1. gold in Fm-3m, titanium impurity atoms dissolved: RPBE on r2SCAN geometries (remark: the same calculation in r2SCAN missed its lab check on differences between solutes; a moment differs between the k-meshes; this route is in doubt) equilibrium activation energy for diffusion by the vacancy mechanism, relative to its most stable site 1.34 eV
2. transition state in the aqueous oxidation of the Ge-Ge bond of GeH2(GeH3)-GeH3 (a cluster model of germanium) by H2O2, 3 further explicit waters, etchant at 1 mol/L, one-step oxidation; at this point: 2 Ge-O bonds form, Ge-Ge breaks and O-O breaks: B3LYP-D4/C-PCM d(Ge–Ge) for the bond to the leaving group 2.535 Å, imag. freq. (abs. value) 500 1/cm, r(Ge–O, forming) 2.591 Å, bond angle between the attacking and departing groups 50 °
3. amorphous Ga-Zn oxide (Ga:Zn = 1:2), O atom (bonded to 1 Ga and 3 Zn; 3.28 Å from the defect) at an O vacancy (charge +2; the missing O was bonded to 4 Zn; nearest metals Zn at 2.2 Å, Zn at 2.6 Å, Zn at 2.8 Å, Ga at 3.1 Å and Zn at 3.3 Å): DFT (r2SCAN) (remark: such values missed their lab check; a learned potential made the glass; includes a lasting rearrangement of the glass; the sign means little, as η is near 1) C_Q (e²qQ/h) of ¹⁷O -2.45 MHz, η_Q 0.96
4. TaCl5 adsorbed on the clean GaN(10-10) surface, coverage 1.01 per nm², intact: r2SCAN+rVV10 (remark: partly dissociated, with a bond stretched by over 18%) slab deformation energy 2.48 eV, deformation energy of the adsorbate 5.95 eV, interaction energy of adsorbate and substrate frozen in their adsorbed geometries -12.77 eV, nonlocal dispersion component of E_ads -0.75 eV, zero-point energy change upon adsorption (ΔZPE) 0.03 eV, highest harmonic ν̃ of the adsorbate 363 1/cm
5. Nb single atom + 2 V_Se (adjacent, both top layer) in free-standing 1H-WSe2 monolayer: HSE06+rVV10 on r2SCAN+rVV10 geometries (remark: the same calculation in r2SCAN+rVV10 missed its lab check; the top is a crossing of two electronic states) transition-state energy for penetration relative to the free atom -2.10 eV, energy relative to an adatom on the pristine sheet at the transition state for passing through -0.34 eV
6. Ni2Al3 in P-3m1, Rh on the Al site (Rh_Al), the lowest of the inequivalent sites: PBEsol on r2SCAN geometries (remark: not checked against measurements) Rh impurity formation energy, referenced to bulk Rh and bulk Al 1.19 eV
7. interstitial H in amorphous In2O3, 180-atom sample no. 6, Fermi level at the conduction band minimum, against ½H2: hybrid DFT (HSE06) (remark: a learned potential made the glass; the activation energy is too high, to judge by measurements) formation plus migration energy for long-range diffusion, from the lowest-energy site, charge state +1 -0.31 eV
8. the reactant complex of the gas-phase oxidative addition TaHCp2 + N2H4 → TaH(NH2)2Cp2, triplet: r2SCAN-D4//ωB97X-D3(BJ) (remark: not checked against measurements; strong spin-orbit coupling is left out) relative enthalpy ΔH at 298 K (isolated reactants taken as zero) -18.3 kJ/mol
9. reaction Ru(C6H6)(chd)* → Ru(cyclo[CCHCHCHCHCH])(chd)* + H* on Ru(10-15) precovered with 11.8 H per nm², 1.69 nm² cell, chd: 1,3-cyclohexadiene: harmonic transition-state theory on optB88-vdW//rev-vdW-DF2 (remark: the same calculation in rev-vdW-DF2 missed its lab check on clean surfaces' barriers; an adsorbate's ring lies on the surface, and has nearly left its metal; may be too fast, as any rise to the separated fragments isn't counted) log10 of the forward rate constant in s⁻¹ at 200 °C 5.4, log10 of the forward rate constant in s⁻¹ at 300 °C 6.8, log10 of the forward rate constant in s⁻¹ at 400 °C 7.8
10. one iridium atom incorporated on the rhodium sublattice of RhAl at 4.3 Å below the Al/Rh-terminated (110) face: rev-vdW-DF2 (remark: run without spin, though it may be magnetic) z(Ir) − z(top atoms of clean surface) -4.33 Å, off-site displacement of Ir 0.00 Å, nearest Ir–Al separation 2.59 Å, nearest Ir–Rh separation 2.97 Å, Bader charge of the iridium atom -2.44 e, maximum relaxation distance of any host atom 0.01 Å
11. Cl-terminated m-HfO2(-111) (9.2 Cl nm⁻²), reaction Hf(dmae)3* + Cl* → Hf vacancy + HfCl(dmae)3(g) (dmae = 2-dimethylaminoethoxide) at a top Hf atom (originally bonded to 4 O and 3 Cl), 1.31 nm² cell: r2SCAN+rVV10 (remark: not checked against measurements; includes the strain of a crowded layer; may include a rearrangement of the surface) desorption energy of the volatile etch product 2.32 eV
12. polar orthorhombic (Pca21) Hf0.5Zr0.5O2, clamped to the polar phase's (011) plane at -1% biaxial strain, in its own lowest orientation, one quasi-random Hf16Zr16O64 cell: DFT (r2SCAN) (remark: not checked against measurements) energy relative to the polar orthorhombic Pca2_1 film 0.0 meV per formula unit
13. capacitor at V = 0 (film: wurtzite Al0.67Sc0.33N (0001), both electrodes: TiN (111) with Ti termination), 8 cation planes thick, ordered alloy with zigzag chains of the rarer cation, rock-salt TiN strained to fit the film, abrupt single-domain model, polarized from bottom to top, with one added N atom in the layer of cation plane 7 from the bottom, one per 55 Å², neutral cell: PBEsol on r2SCAN+rVV10 geometries (remark: not checked against measurements; the electrode is strained by up to 5.6%; the defect may be spread over several sites) uncorrected formation energy of the extra N referenced to N2 at 0 K 1.97 eV
14. Si(111) slab with every first-layer Si singly terminated by Cl, surface Si atom (bonded to 3 Si, and to Si of the adsorbate; 1.9 Å below the adsorbate-free surface's top heavy atom) beside reacted Si2H6 (split into SiH3 (on Si) and ClH3Si (with Cl from the slab, with no bond to the surface)), coverage 0.87 per nm²: r2SCAN ΔSCF on r2SCAN+rVV10 geometries (remark: its lab check passed, but had no case like this; other products may be lower) Si 2p3/2 binding energy (referenced to the vacuum level of the adsorbate-free surface, calibrated to one measured line) 104.99 eV, ΔBE(Si 2p3/2) vs. the substrate peak -0.08 eV, initial-state part of BE(Si 2p3/2) − BE(substrate Si 2p3/2) -0.20 eV, final-state contribution to the Si 2p3/2 core-level shift relative to the substrate peak 0.12 eV
15. extra Rh atom in amorphous SiOₓ with x = 1.5, charge 0, mean over cells: r2SCAN+rVV10 on r2SCAN geometries (remark: not checked against measurements; the glass is a bond-switching model) energy barrier to migrate 10 Å from the most stable site 2.22 eV
16. gaseous SiH2(NHMe2), name: (dimethylamine)dihydridosilicon: binary-encounter-Bethe (BEB) theory on G0W0 levels//ωB97X-D3(BJ) (remark: this method missed its lab check) peak value of the total electron ionisation cross-section Q_ion 13.8 Å²
17. hydroxylated h-La2O3(0001) with 10.0 OH nm⁻², surface O atom (bonded to 2 La, and to Zr of the adsorbate; 0.1 Å below the adsorbate-free surface's top heavy atom; one of 2 alike) beside the adsorbed product of the step O-H* + O-Zr(NMe2)3* → (O)2Zr(NMe2)2* + HNMe2 (earlier: Zr(NMe2)4 binds at O-H and loses NMe2 as HNMe2), coverage 0.83 per nm²: PBEsol ΔSCF on r2SCAN+rVV10 geometries (remark: its lab check passed, but had no case like this; one of several forms of this termination; the surface is metastable, as it has a lower form; the substrate's O line converged slowly; the product may have lower forms; a little less sure, as it converged slowly) ΔBE(O 1s) vs. the substrate peak 0.29 eV
18. SiH3(NMe2) adsorbed on bare monoclinic ZrO2(001), coverage 0.93 per nm², intact: rev-vdW-DF2//r2SCAN+rVV10 (remark: not checked against measurements; the surface is metastable, as it has a lower form; at best metastable, as a reacted form is lower in r2SCAN+rVV10) adsorbate binding energy E_b (more negative = stronger binding) -1.64 eV
19. gas-phase formation of BBr2Cl and SiBrCl3 from BBr3 and SiCl4 via ligand exchange: PBE0-D3(BJ)//ωB97X-D3(BJ) (remark: not checked against measurements) H(products) − H(reactants) at 298 K -4.9 kJ/mol
20. reaction AlH3(N(CH3)3)* → AlH2(N(CH3)3)* + H* on Al/Ir-terminated IrAl(110) precovered with 2.9 CH2CHCH2 per nm², 1.02 nm² cell: harmonic transition-state theory on r2SCAN+rVV10//rev-vdW-DF2 (remark: the same calculation in rev-vdW-DF2 missed its lab check on clean surfaces' barriers; only an estimate, as no saddle converged; may be too fast, as any rise to the separated fragments isn't counted) log10 of the reactive sticking coefficient at 300 °C, neglecting site blocking by the layer 0.0
21. TiSi2 in Cmcm, free-standing 0.78 nm diameter [001] nanowire, 12 atoms per repeat, as Ti4Si8: PBEsol on rescaled r2SCAN geometries (remark: not checked against measurements) formation energy per atom relative to the parent bulk crystal at 0 K 1.024 eV per atom, excess energy per unit nominal surface area at 0 K 2.28 J m-2
22. short-circuited W(110)/Pca2_1-HfO2(001)/W(110) heterostructure, 8 cation planes thick, bcc W strained to fit the film, abrupt single-domain model, polarization counted from cubic fluorite, with 1 O removed for each outermost cation at its top interface, polarized toward the top interface: TASK on r2SCAN+rVV10 geometries (remark: not checked against measurements) electron barrier shift ΔΦ_e at the upper interface (nonstoichiometric minus stoichiometric) -1.92 eV
23. rutile germanium oxide, vacancy-mediated W diffusion on the Ge sublattice, path: the lowest for long-range travel along one line, charge -2: DFT (PBEsol) (remark: not checked against measurements) lowest eigenvalue of the saddle-point elastic dipole tensor relative to the orientation-averaged ground state (positive for lattice expansion) 0.5 eV, intermediate principal value of the saddle-point elastic dipole tensor relative to the orientation-averaged ground state (positive = expansive) 5.9 eV, largest principal value of the saddle-point elastic dipole tensor relative to the orientationally averaged ground-state dipole tensor (positive for lattice expansion) 26.6 eV
24. a-InGaZnO4, H atom (neighbours Zn at 1.73 Å (which has 4 O), In at 1.77 Å (4 O); nearest O at 2.38 and 2.48 Å) at an O vacancy with one H 2.7 Å away (charge -1; as H on metal; the missing O was bonded to 1 In and 2 Zn; the metals nearest to the vacant site are Zn at 1.2 Å, Zn at 1.8 Å, In at 2.3 Å, Ga at 2.9 Å and Ga at 2.9 Å): LAK on r2SCAN geometries (remark: such values missed their lab check, which had only other elements; a learned potential made the glass; metals trap two of the electrons, and in HSE06 such forms are almost never as stable as charge +1) quadrupolar coupling C_Q(²H) 0.088 MHz, η_Q 0.06